DFT results

DFT (r2SCAN) run on coincidence interface of Cu(111) with Ta-terminated trigonal Ta2N(0001), matched at 13:9 surface cells, rotated by 13.9°, Ta2N strained by -1.2% and -1.2% (remark: an idealized interface) finished: closest Cu-N contact distance between the two sides of the interface = 3.50 Å, closest Cu-Ta contact distance between the two sides of the interface = 2.48 Å